{"compound": "Mg2LuZn4", "space_group": "I4/mmm", "method": "hybrid DFT (HSE06)", "theoretical band gap [eV]": 0.00}
{"compound": "TaNbNi", "space_group": "Fmmm, No. 69", "method": "DFT (r2SCAN)", "volume [Å³ per atom]": 15.5}
{"compound": "MgAsSe₂Br", "space_group": "C2/m, No. 12", "method": "DFT (r2SCAN)", "remark": "doubtful", "hole mass (harmonic mean over directions) [m_e]": 0.851}
{"compound": "K₂Sb₂SSe₃", "space_group": "P1, No. 1", "method": "GAM", "energy of formation [eV per atom]": -0.66}
{"compound": "SrZnAg", "space_group": "P-6m2, No. 187", "method": "hybrid DFT (HSE06)", "remark": "doubtful: it includes the strain energy of another functional's geometry", "energy of formation [eV per atom]": -0.22}
{"compound": "MgZr2O5", "space_group": "Cmcm", "method": "DFT (PBEsol)", "elastic Debye temperature [K]": 515.8}
{"compound": "Ti₄InC₂S", "space_group": "P-6m2, No. 187", "method": "SevenNet-l3i5 (machine-learned potential)", "bulk modulus [GPa]": 147}
{"compound": "ZrTi₂Al₂", "space_group": "P4/mbm, No. 127", "method": "MACE-MPA-0 (machine-learned potential)", "bulk modulus [GPa]": 127}